Computed values

crystal  space group  case  experiment  functional  remark  result
KCoO2  I-4  +1.5% biaxial strain in the (001) plane, other dimensions held  -  DFT (PBE)  -  average nearest-neighbor distance ⟨dNN⟩ 2.096 Å; minimum first-shell distance around K 2.837 Å; maximum first-shell bond length around potassium 2.837 Å
Zn2HgCdTe4  R3m, no. 160  -  -  PET-OMAD-S (machine-learned potential)  -  average volume per atom 31.2 Å³/atom
Cd3HgTe4  Cm  -  -  DFT (PBEsol)  -  lattice parameter a 17.02 Å; unit-cell parameter b 4.594 Å; unit-cell parameter c 7.943 Å; ρ 6.337 g/cm^3; average nearest-neighbor distance ⟨dNN⟩ 2.812 Å; angle β between the conventional lattice vectors a and c 117.8 °
Sn4S7Se  P3m1, no. 156  -  -  PET-OMat-S+D3(BJ) (machine-learned potential)  -  average volume per atom 23.1 Å³/atom
rock-salt cadmium(II) telluride  Fm-3m, no. 225  -  -  DFT (r2SCAN)  -  DOS within ~0.2 eV of EF 0.339 states/eV per atom; average band velocity magnitude at EF 5.114 10⁵ m/s
Sn4S3Se  -  2D slab, +1.5% biaxial strain in its plane  -  RPBE  doubtful  ionization potential (IP) 4.16 eV
AuCu3-type Sn3Y  -  -1.2% uniaxial strain along [111]  -  CHGNet 0.3.0 (machine-learned potential)  -  min. optical phonon freq. at Γ (imag. as negative) -33.17 cm^-1
HfSSe  C2/m  +2.4% shear strain between [010] and [100]  -  rev-vdW-DF2  -  reciprocal of the direction-averaged inverse hole effective mass 0.275 m_0; elastic strain energy 0.717 meV/atom; shear stress component 0.398 GPa
wurtzite lithium fluoride  P6_3mc, no. 186  +2% biaxial strain in the (11-20) plane  unstrained LiF (NaCl structure, Fm-3m): band gap = 13.6 eV  WC  -  calculated minimum direct band gap 7.342 eV
TiZrHf2S8  Pmm2, no. 25  at 4.5 GPa  -  DFT (PBEsol)  -  effective mass of electrons 0.24 m_0
ScGa5N6  R3, no. 146  on the lattice of Ga5AlN6  -  DFT (PBEsol)  -  reciprocal of the direction-averaged inverse hole effective mass 0.611 m_0
Al4PAs3  Pmm2, no. 25  +3% biaxial strain in the (001) plane  -  GW (G₀W₀@PBE)  -  calculated band gap 1.71 eV
In2SeS  R3m  +2.25% biaxial strain in the (0001) plane  -  PBE+D3(BJ)  -  lattice strain Δd/d0 of the (0001) planes -1.980 %
SnGeSe4  I-4, no. 82  +0.75% biaxial strain in the (001) plane  -  PET-OMat-S+D3(BJ) (machine-learned potential)  doubtful: it relaxed to a cell whose proportions differ from the given one's by over 8%  average volume per atom 28.1 Å³/atom
Cu2MnSn  Ama2  +1% uniaxial strain along [100]  -  DFT (PBEsol)  not the ground state  calculated band gap 0.00 eV
In8TeSSe6  Cm  -1.6% biaxial strain in the (100) plane  -  PBE+D3(BJ)  -  effective mass of electrons 0.09 m_0